DFT results

With r²SCAN + transition-state theory with r²SCAN vibrations, we obtain for Ru-Si divacancy in Ru2Si (Pnma) (remark: this method missed its lab check on diffusion in compounds; its lowest form is 2 × Ru vacancy plus Ru on Si's site; a lower path may exist; uses lower magnetic states in which it wasn't relaxed) a lg D of the migrating defect in the [010] direction (b axis), D in cm² s⁻¹, 300 °C of -19.2.

With r²SCAN + transition-state theory with r²SCAN vibrations, we obtain for the Hf adatom on Si-terminated C49 HfSi2(021) (ideal cut) (remark: this method missed its lab check on pure metals' adatoms; a lower path may exist; uses lower magnetic states in which it wasn't relaxed; another, rearranged cut of this plane is lower; this ideal face wouldn't be stable in equilibrium) a log₁₀(D⊥ / cm² s⁻¹) of the defect at 300 °C, perpendicular to [100] of -19.4, a log₁₀ δD (surface mass transport, cm³/s, 100 °C, across [100], stoichiometric) of -64.6, a log₁₀ δD (surface mass transport, cm³/s, 300 °C, across [100], stoichiometric) of -45.3 and a log₁₀ δD (surface mass transport, cm³/s, 400 °C, across [100], stoichiometric) of -39.9.